## orthorhombic CoMnO4 (#25)
r²SCAN+U+rVV10 results
G: 60 GPa
Young's modulus: 149 GPa

## trigonal Ga8Mn9S20 (#156)
DFT-r2SCAN results
remark: the magnetic order is undecided
maximum local magnetic moment: 4.30 μB
saturation magnetization: 0.07 T
magnetic energy difference ΔE = E_other − EFM (lowest-energy other order): -71 meV per magnetic atom

## hexagonal BiK3Pt3Si2 (#189)
DFT-PBEsol results
E_form: -0.13 eV atom⁻¹

## Ti3W (P21/m)
DFT-r2SCAN results
mean atomic volume: 16.8 Å³ per atom

## tetragonal FN10Si6Y3 (#100), no spin
DFT-r2SCAN results
mean atomic volume: 11.5 Å³ per atom

## tetragonal Al7OsRu5 (#107)
DFT-r2SCAN results
average energy of a set of vacancies: 1.73 eV

## orthorhombic BFHO4V (#19), (110)-oriented surface
r²SCAN+U+rVV10 results
surface formation energy: 0.41 J m-2

## ilmenite-type NiMnO3 (R-3)
r²SCAN+U results
mean atomic volume: 9.5 Å³ per atom

## Ge3TeSe2 (P3m1)
r²SCAN+D4 results
exfoliation energy per unit area: 36.3 meV Å⁻²

## V4Rh16Zn19Ge (Pm)
DFT-r2SCAN results
B0: 176 GPa

## monoclinic Ir3NiSi4 (#11)
DFT-r2SCAN results
B0: 212 GPa

## NiAs-type magnesium telluride
r²SCAN+rVV10 results
volumetric mass density: 4.85 g/cm3
E_compound − E_competing phases: 23 meV/atom
cohesive energy of the solid: 3.17 eV atom⁻¹
lab value: MgTe (phase not stated): cohesive energy = 571 kJ/mol (heats of formation); MgTe (wurtzite, P63mc): density = 3.85 g/cm³